With GGA-PBEsol, we obtain for MgCd$_{3}$O$_{4}$ [P3m1, no. 156] (remark: doubtful: the cell and its end members may not have kept one structure) an energy of mixing from CdO and MgO in the P63mc structure of 34.81 meV/atom.
Calculations on MgCdO$_{2}$ [P3m1, no. 156] with GGA-PBEsol (remark: doubtful: the cell and its end members may not have kept one structure) yield an energy of mixing from CdO and MgO in the P63mc structure of 41.78 meV/atom.